r2SCAN predicts that a configurationally random alloy of Sn0.5Ti0.5O2 in P42/mnm has an alloy mixing energy E_mix of 25.2 meV atom⁻¹, an enthalpic interaction parameter of 0.303 eV per shared site, a crystallographic density Dx of 5.65 g cm⁻³ and a relative volume deviation from Vegard's law of 0.5 %.
r2SCAN gives an electron trapped by its own lattice distortion in cubic Ag3AuSeS in I213 (remark: no self-trapped carrier was found) a self-trapping energy EST of 0.00 eV.